Computed values

Calculations on B2S6Sr3 [C2/c, monoclinic] (T = 600 K) with r²SCAN yield a cubic-to-harmonic force ratio in percent at classical thermal displacements of 24, a four-phonon scattering as a percentage of all scattering of heat-carrying phonons of 14 and an off-diagonal contribution to lattice thermal conductivity in percent of 31.
Calculations on BaSnTe2 [P21/c, monoclinic] (T = 300 K) with r2SCAN+rVV10 yield a cubic-to-harmonic force ratio in percent at classical thermal displacements of 24, a four-phonon scattering as a percentage of all scattering of heat-carrying phonons of 13 and an off-diagonal contribution to lattice thermal conductivity in percent of 11.
With r²SCAN, we obtain for orthorhombic Cu2GeSe3 (T = 300 K) a cubic-to-harmonic force ratio in percent at classical thermal displacements of 23, a four-phonon scattering as a percentage of all scattering of heat-carrying phonons of 12 and an off-diagonal contribution to lattice thermal conductivity in percent of 2.
Calculations on AlPSe [C2/m, monoclinic] (T = 600 K) with r2SCAN+rVV10 yield a cubic-to-harmonic force ratio in percent at classical thermal displacements of 23, a four-phonon scattering as a percentage of all scattering of heat-carrying phonons of 16 and an off-diagonal contribution to lattice thermal conductivity in percent of 2.